Simulation summary

ωB97X-D3(BJ) run on gaseous AlMe(iBu)⁻, singlet, anion of: isobutyl(methyl)aluminium finished: q_Hirshfeld(Al) = -0.17 e, Hirshfeld partial charge on the methyl (Me) ligand = -0.39 e, Hirshfeld charge on the isobutyl ligand = -0.44 e
ωB97X-D3(BJ) run on gaseous AlMe3(thf)⁺, doublet, cation of: trimethyl(tetrahydrofuran)aluminium finished: q_Hirshfeld(Al) = 0.55 e, lowest Hirshfeld charge on a single methyl ligand = -0.12 e, maximum Hirshfeld charge on a single methyl ligand = 0.23 e, Hirshfeld charge on the tetrahydrofuran ligand = 0.46 e, Hirshfeld spin density on Al = 0.12, minimum Hirshfeld spin population on a single methyl ligand = 0.05
ωB97X-D3(BJ) run on gaseous Al(NEt2)2⁺, singlet, cation of: bis(diethylamido)aluminium finished: q_Hirshfeld(Al) = 0.68 e, Hirshfeld charge on each diethylamido ligand = 0.16 e
ωB97X-D3(BJ) run on gaseous AlH(OEt), name: ethoxohydridoaluminium finished: q_Hirshfeld(Al) = 0.39 e, charge from Hirshfeld population analysis on the lone H bound to the central Al = -0.14 e, net charge on the OC2H5 ligand from Hirshfeld population analysis = -0.25 e, Hirshfeld spin density on Al = 0.79, spin population (Hirshfeld) of the terminal hydrogen attached to the central aluminum = 0.13, Hirshfeld spin on the OEt group = 0.08
ωB97X-D3(BJ) run on gaseous AlOCl2, name: dichlorooxoaluminium finished: q_Hirshfeld(Al) = 0.60 e, q_Hirshfeld(O) = -0.26 e, Hirshfeld (stockholder) charge of each Cl atom = -0.17 e, Hirshfeld spin density on Al = 0.05, Hirshfeld spin density on O = 0.93, Hirshfeld spin population ρ_spin of each Cl = 0.01
ωB97X-D3(BJ) run on gaseous AlH(OiPr), name: hydrido(isopropoxo)aluminium finished: q_Hirshfeld(Al) = 0.38 e, charge from Hirshfeld population analysis on the lone H bound to the central Al = -0.15 e, q_Hirshfeld(OiPr) = -0.23 e, Hirshfeld spin density on Al = 0.79, spin population (Hirshfeld) of the terminal hydrogen attached to the central aluminum = 0.13, integrated Hirshfeld spin density on the isopropoxy group = 0.08
ωB97X-D3(BJ) run on gaseous Al(NH3)⁺, singlet, cation of: amminealuminium finished: q_Hirshfeld(Al) = 0.63 e, Hirshfeld fragment charge of the coordinated ammonia molecule = 0.37 e
ωB97X-D3(BJ) run on gaseous AlOBr⁺, doublet, cation of: bromooxoaluminium finished: q_Hirshfeld(Al) = 1.03 e, q_Hirshfeld(O) = -0.14 e, q_Hirshfeld(Br) = 0.11 e, Hirshfeld spin density on Al = 0.07, Hirshfeld spin density on O = 0.93, Hirshfeld spin density on Br = 0.00
ωB97X-D3(BJ) run on gaseous Al(SiH3)Cl, name: chloro(silyl)aluminium finished: q_Hirshfeld(Al) = 0.29 e, net Hirshfeld charge of the SiH3 fragment = -0.07 e, q_Hirshfeld(Cl) = -0.23 e, Hirshfeld spin density on Al = 0.72, net spin on the silyl (SiH₃) ligand in the Hirshfeld scheme = 0.21, Hirshfeld spin density on Cl = 0.07
ωB97X-D3(BJ) run on gaseous AlH(nPr)⁻, singlet, anion of: hydrido(propyl)aluminium finished: q_Hirshfeld(Al) = -0.27 e, charge from Hirshfeld population analysis on the lone H bound to the central Al = -0.27 e, Hirshfeld charge on the propyl ligand = -0.46 e
ωB97X-D3(BJ) run on gaseous AlMe2(OPh)⁻, doublet, anion of: dimethyl(phenoxo)aluminium finished: q_Hirshfeld(Al) = 0.17 e, q_Hirshfeld per Me ligand = -0.33 e, Hirshfeld charge on the phenoxo ligand = -0.51 e, Hirshfeld spin density on Al = 0.74, spin population (Hirshfeld) of each Me ligand = 0.09, Hirshfeld spin population on the phenoxo ligand = 0.09
ωB97X-D3(BJ) run on gaseous AlMe(NEtMe)⁺, singlet, cation of: (ethylmethylamido)(methyl)aluminium finished: q_Hirshfeld(Al) = 0.78 e, Hirshfeld partial charge on the methyl (Me) ligand = -0.01 e, Hirshfeld charge on the NEtMe ligand = 0.23 e
ωB97X-D3(BJ) run on gaseous AlMe(OMe)⁺, singlet, cation of: methoxo(methyl)aluminium finished: q_Hirshfeld(Al) = 1.01 e, Hirshfeld partial charge on the methyl (Me) ligand = 0.06 e, net Hirshfeld charge on the methoxide ligand = -0.08 e
ωB97X-D3(BJ) run on gaseous AlMe(OH2)⁺, doublet, cation of: aqua(methyl)aluminium finished: q_Hirshfeld(Al) = 0.66 e, Hirshfeld partial charge on the methyl (Me) ligand = -0.03 e, Hirshfeld charge on the aqua ligand = 0.38 e, Hirshfeld spin density on Al = 0.77, spin population on the CH₃ ligand from Hirshfeld analysis = 0.17, Hirshfeld spin population on the aqua ligand = 0.05
ωB97X-D3(BJ) run on gaseous AlMe2(OEt), name: ethoxodimethylaluminium finished: q_Hirshfeld(Al) = 0.61 e, q_Hirshfeld per Me ligand = -0.18 e, net charge on the OC2H5 ligand from Hirshfeld population analysis = -0.25 e
ωB97X-D3(BJ) run on gaseous AlH2(NMe2)⁻, doublet, anion of: (dimethylamido)dihydridoaluminium (remark: the ion is at best metastable) finished: q_Hirshfeld(Al) = -0.09 e, partial charge (Hirshfeld) per terminal H on the central Al = -0.23 e, NMe₂ fragment Hirshfeld charge = -0.44 e, Hirshfeld spin density on Al = 0.79, Hirshfeld spin density on each terminal H of the central Al atom = 0.05, Hirshfeld spin population on the dimethylamido ligand = 0.12